{"formula": "Pd4Au2Cu5", "sg": "C2/m", "case": "(100) surface, 6.4 Å film", "xc": "OFR2", "work function [eV]": 4.76}
{"formula": "stannite Cu2CdSnS4", "sg": "I-42m, #121", "case": "Pd-for-Sn substitution, 1/4 substitution", "xc": "PET-MAD-S 1.6 (machine-learned potential)", "energy of substitution [eV]": 1.73}
{"formula": "tetragonal Rb2TeBr4I2", "sg": "I4/m, #87", "case": "Se-for-Br substitution, 1/20 substitution", "xc": "HSE", "remark": "doubtful", "unit-cell edge length c [Å]": 11.45}
{"formula": "(11-20) hexagonal ScNbC2 surface", "sg": "P6_3/mmc, #194", "case": "d_slab = 4.8 Å", "xc": "HSE03", "remark": "doubtful: it includes the strain energy of another functional's geometry", "specific surface energy [J m⁻²]": 2.88}
{"formula": "orthorhombic NbW3Mo2", "sg": "Imma, #74", "xc": "vdW-DF3-opt2", "density of states N(E) averaged over approximately EF ± 0.4 eV [states/eV per atom]": 0.488}
{"formula": "monoclinic Sc5ZrP6", "sg": "C2/m, #12", "case": "neutral Sc-on-P antisite defect (site 2 of 2), 36-atom supercell, referenced to the pure elements", "xc": "PET-OMat-S (machine-learned potential)", "E_f [eV]": 4.97}
{"formula": "Pt7Ag2", "sg": "P-31m", "case": "(0001) surface, 20.7 Å film", "xc": "r²SCAN+SOC", "work function [eV]": 5.68}
{"formula": "monoclinic KCdFBrCl", "sg": "Pm, #6", "xc": "PBEsol+D3", "remark": "doubtful: it includes the strain energy of another functional's geometry", "mixing energy relative to KCdFCl2 and KCdFBr2 in the P21/m structure [meV atom⁻¹]": 1.989}
{"formula": "cubic spinel ZnGa2O4", "case": "Cd-for-Zn substitution, 1/8 substitution", "xc": "GGA-PBEsol", "calculated largest Eg near the Fermi energy [eV]": 2.376, "calculated energy of the lowest unoccupied state relative to the highest occupied state [eV]": 2.376}
{"formula": "rhombohedral CsRbScAgF6", "sg": "R3, #146", "xc": "DFT-LDA", "effective mass of electrons [mₑ]": 0.52}
{"formula": "orthorhombic Hf5IrGa2", "sg": "Fmmm, #69", "case": "neutral missing Ga atom, 32-atom supercell, referenced to the pure elements", "xc": "GGA-PBEsol", "E_f [eV]": 2.22}
{"formula": "orthorhombic Mn3B2O6", "sg": "Pnnm, #58", "case": "N-for-O substitution (site 2 of 2), 1/24 substitution", "xc": "HSE", "remark": "not the ground state", "lattice constant a [Å]": 4.626, "cell length b [Å]": 5.664, "unit-cell edge length c [Å]": 8.759, "average nearest-neighbor distance at the doped site [Å]": 1.443, "change in average atomic volume [%]": -0.503}